We ran DFT (r2SCAN) on monoclinic Ru<sub>2</sub>Ta<sub>2</sub>C<sub>3</sub> (ruthenium tantalum carbide) [C2/m, monoclinic] and found that its Ru-site bond length averaged over the 4 nearest neighbours is 2.059 Å.
We ran DFT-PBEsol on monoclinic RuWO<sub>5</sub> (ruthenium tungsten oxide) [C2/c, monoclinic] and found that its Ru-site bond length averaged over the 4 nearest neighbours is 1.827 Å.